Calculated properties

r2SCAN-L run on Ni4In (Imma) finished: net moment = 0.22 μB per atom
DFT (PBEsol) run on Ti₃Nb₃Pb₂ (R32, No. 155) finished: net moment = 0.03 μB per atom
LAK run on La₂FeTe (R-3m, No. 166) finished: net moment = 0.04 μB per atom
MS-B86bl run on NpSi (P2₁/m, No. 11) finished: net moment = 0.00 μB per atom
TM run on MgMn₄Se₂Te₃ (I-4m2, No. 119), FM spin arrangement finished: net moment = 2.00 μB per atom
r2SCAN meta-GGA run on Ni5O8 (F-43m) (remark: doubtful) finished: net moment = 0.00 μB per atom
HSE12 run on lutetium nickelate (Pnma, No. 62), [010], [100] shear strain component = +4.5% finished: net moment = 0.20 μB per atom
HSE06 hybrid DFT run on Sr2MnWO6 (P21/c), +2.4% biaxial strain in the (100) plane, other dimensions held (remark: not the ground state) finished: net moment = 0.50 μB per atom
r2SCAN-L run on Fe₂PdAl₂B₂ (Cmmm, No. 65) finished: net moment = 0.36 μB per atom
HSE06 hybrid DFT run on Cs4IrS4 (C2/m), -1.5% uniaxial strain along [100] (remark: not the ground state) finished: net moment = 0.33 μB per atom
OFR2 run on CoV (Pm-3m, No. 221), ε_[110] = -1%, uniaxial finished: net moment = 0.97 μB per atom
r2SCAN meta-GGA run on TiOsFeAl (F-43m, No. 216), +3.6% (001) biaxial strain, out-of-plane dimension fixed (remark: doubtful: the cells may be in different spin or electronic states, so their differences needn't come from the stated change) finished: net moment = 0.41 μB per atom
HSE06 hybrid DFT run on TiMnIrPt (Pmmm, No. 47) finished: net moment = 0.95 μB per atom
r2SCAN meta-GGA run on FeCo₃Au₃ (R3m, No. 160) finished: net moment = 1.24 μB per atom
DFT-LDA run on CoO (F-43m), spins up-up-down-down finished: net moment = 0.00 μB per atom
r2SCAN meta-GGA run on Sr₃RuFe₂O₉ (P4/mmm, No. 123) finished: net moment = 0.72 μB per atom